DFT results

With PBEsol, we obtain for a neutral P vacancy defect (site 2 of 5) in Al₈P₇As (Amm2) (cell size N_atoms = 32) (remark: doubtful) a total spin moment per cell of 1 Bohr magnetons.
With PBEsol, we obtain for a neutral Sc vacancy defect (6-fold site) in MgSc₄ZnO₈ (R3m) (cell size N_atoms = 28) a total spin moment per cell of 3 Bohr magnetons and a largest atomic spin magnetic moment of 0.603 Bohr magnetons.